Calculated properties

crystal  symmetry  case  method  remark  result
monoclinic NaSbSe$_{2}$  C2/m  -  CAM-B3LYP  -  median optical excitation energy 6.252 eV
tetragonal ScCrO$_{4}$  I4$_{1}$/amd  -  r²SCAN  -  average DOS within approximately ±0.4 eV of the Fermi level 0.313 states/eV per atom; spin polarization around the Fermi energy 99.57 %; highest spin magnetic moment among all atomic sites 0.867 μB
cubic Mg$_{3}$VO$_{4}$  Pm$\bar{3}$m  Cr$_{V}$ defect, 1 out of 4  r2SCAN-L  -  net spin magnetisation per cell 1 μB; highest spin magnetic moment among all atomic sites 3.538 μB
FeCu4Se3S  Cm  -  HSE  -  highest spin magnetic moment among all atomic sites 3.555 μB
Co4SiGe  Pmc21  neutral Ge-on-Co antisite (next to 8 Co, 2 Ge and 3 Si), 24-atom cell  r²SCAN  -  average DOS within approximately ±0.4 eV of the Fermi level 0.568 states/eV per atom; spin polarization around the Fermi energy -23.71 %; net spin magnetisation per cell 10.36 μB; highest spin magnetic moment among all atomic sites 1.410 μB
monoclinic CoCu$_{7}$Al$_{2}$  Pm  -  vdW-DF  doubtful: it includes the strain energy of another functional's geometry  energy of mixing ΔE$_{mix}$ (reference states: Cu$_{4}$Al and Co$_{4}$Al, both in space group R$\bar{3}$m) 18.41 meV per atom
tetragonal Ba$_{4}$Al  I4/m  -  r2SCAN+SOC  -  average DOS within approximately ±0.4 eV of the Fermi level 1.006 states/eV per atom
Th5Pb4  P63/mcm  Sn substituting for Pb (8-fold site), 1 in 16  GGA-PBEsol  -  ΔE$_{sub}$ -0.57 eV
orthorhombic Ca$_{3}$Ga$_{2}$Ge$_{2}$  Immm  -  GGA-PBEsol  -  bulk modulus B 52 GPa
rocksalt ScS  Fm$\bar{3}$m  B$_{S}$ defect, 1 out of 16  r²SCAN  -  average DOS within approximately ±0.4 eV of the Fermi level 0.507 states/eV per atom
tetragonal BaAl$_{2}$Po$_{4}$  I422  -  PET-MAD-S 1.6 (machine-learned potential)  -  polycrystalline shear modulus in the Voigt-Reuss-Hill approximation 13.50 GPa; modulus of elasticity (Hill average) 33.52 GPa; elastic modulus C$_{11}$ 31.96 GPa; elastic modulus C$_{12}$ 14.81 GPa; elastic modulus C$_{13}$ 13.08 GPa; elastic modulus C$_{33}$ 52.06 GPa
ζ-Nb$_{2}$O$_{5}$  -  Y$_{Nb}$ defect, 1 out of 8  GGA-PBEsol  -  net spin magnetisation per cell 1.999 μB; highest spin magnetic moment among all atomic sites 0.556 μB
BeZnS2  Pmn21  (010) surface, 14.5 Å film  HSE  -  mean distance to the closest neighbouring atom 2.145 Å; extent of the slab's atomic coordinates along the surface normal 12.82 Å; minimum interatomic distance 2.081 Å
cubic TiIrPdCu  F$\bar{4}$3m  Ru$_{Ir}$ defect, 1 out of 8  optPBE-vdW  -  average DOS within approximately ±0.4 eV of the Fermi level 0.353 states/eV per atom
SrBa2NSb  P4/mmm  -  PET-OMat-S (machine-learned potential)  -  mean atomic volume 32.5 Å^3/atom
trigonal La$_{3}$Te$_{2}$S  P$\bar{3}$m1  -  SevenNet-0 (machine-learned potential)  -  formation energy per atom -1.79 eV atom⁻¹
Sc6IrCo5  C2/m  -  LDA  doubtful: the smearing may have much effect on the result  highest spin magnetic moment among all atomic sites 0.004 μB
trigonal ZrTi$_{2}$SnS$_{8}$  P3m1  neutral Sn$_{S}$ defect (site 1 of 8), 36-atom host supercell  rVV10  doubtful: the moment doesn't fit the electron count, so bands are partly filled on this k-mesh  net spin magnetisation per cell 3.886 μB; highest spin magnetic moment among all atomic sites 0.535 μB
Mn2SnF6  P-31m  (11-20) surface, 5.5 Å film  GGA-PBEsol  -  highest spin magnetic moment among all atomic sites 4.178 μB
orthorhombic NiMoO$_{4}$  Cmcm  -  optB88-vdW  -  electron effective mass m* 2.18 m₀
orthorhombic Ba$_{5}$RhAu$_{2}$  Pbam  -  GGA-PBEsol  -  frequency of the lowest Γ-point optical mode (negative values denote imaginary frequencies) 22.89 cm⁻¹
AgTlRhF6  P312  neutral Tl interstitial, 27-atom cell  r²SCAN  -  largest atomic shift in the host crystal 0.692 Å
InGaTe3  C2  -  HSE  -  minimum interatomic distance 2.557 Å
hexagonal HfTiGe  P$\bar{6}$2m  -  rVV10  doubtful: it includes the strain energy of another functional's geometry  formation energy per atom -0.61 eV atom⁻¹